Computed values

LDA gives the C54 TiGe₂(001) surface (8.7 Å thick) a work function φ of 4.29 eV. r2SCAN gives the Y₃Ag₂Al(101̄0) surface (space group P3̄m1) (8.7 Å thick) a work function φ of 2.99 eV. HISS predicts that the Sc₃Ir₂Co(101̄0) surface (space group P3̄m1) (7.7 Å thick) (remark: doubtful) has a work function φ of 3.29 eV. r2SCAN gives the (110) surface of NbMoPd4 (space group Pmmm) (6.8 Å film) a work function φ of 4.86 eV. HSE06 gives the (010) surface of In4GaTe3Se2 (space group R3m) (6.3 Å film) a work function φ of 4.26 eV. r2SCAN predicts that the (10-10) surface of Sc4IrCu2Al (space group R-3m) (4.0 Å film) has a work function φ of 3.23 eV. optB88-vdW predicts that the YRhAl₄Ge₂(112̄0) surface (space group R3̄m) (8.2 Å thick) has a work function φ of 4.24 eV. LDA predicts that the Ag₃Al₅(010) surface (space group Cm) (5.8 Å thick) has a work function φ of 4.45 eV. r2SCAN gives a (10-10) film of Hf₆CuTe₂ (thickness ≈ 13 Å, indices referred to the ordered cell, Sn substituted for the outermost Hf) a work function φ of 4.35 eV. r2SCAN+rVV10 predicts that the (100) surface of TiNi2Al5 (space group I4/mmm) (9.8 Å film) has a work function φ of 4.58 eV. PBEsol gives the K₂AgVCl₆(101̄0) surface (space group P3̄m1) (11.9 Å thick) a work function φ of 4.47 eV. optB88-vdW predicts that a (0001) film of BaMo3Te3 (about 11 Å thick, with Sr for the outermost Ba) has a work function φ of 3.62 eV. r2SCAN predicts that the Hf₄AuGaN₂(112̄0) surface (space group P6̄m2) (6.4 Å thick) has a work function φ of 3.36 eV. BLYP gives the Ir₂PdSi₂(100) surface (space group P4/mbm) (14.0 Å thick) a work function φ of 4.39 eV. r2SCAN+SOC gives the (11-20) surface of SrCuGe (space group P63/mmc) (4.1 Å film) a work function φ of 3.25 eV. PBEsol predicts that the Sc₄Ru₂PdGa(112̄0) surface (space group R3̄m) (6.8 Å thick) has a work function φ of 3.94 eV. PBEsol predicts that the (10-11) surface of VSn (space group P6/mmm) (7.6 Å film) has a work function φ of 4.44 eV. HSE06 predicts that the La₂Rh₃Zn(101̄0) surface (space group P6₃/mmc) (4.8 Å thick) has a work function φ of 2.44 eV. SOGGA gives the ordered Sr₁.₅Ca₀.₅Zn(110) surface (space group P4mm) (5.4 Å thick) a work function φ of 2.66 eV. PBEsol predicts that the Mg₃Y₃Rh₂Zn(101̄0) surface (space group P6̄2m) (6.4 Å thick) has a work function φ of 3.23 eV. HISS+SOC gives a (110) film of Au₄Si (thickness ≈ 8 Å, Ag substituted for the outermost Au) a work function φ of 3.83 eV. HSEsol predicts that the Sc₄TiIr₅(110) surface (space group P4/mmm) (8.7 Å thick) has a work function φ of 4.33 eV. optB88-vdW gives the TiPt₂Cu(110) surface (space group P4/mmm) (9.1 Å thick) a work function φ of 4.99 eV. PBEsol predicts that the (0001) surface of Cu3In2 (space group P-3m1) (16.1 Å film) has a work function φ of 4.19 eV.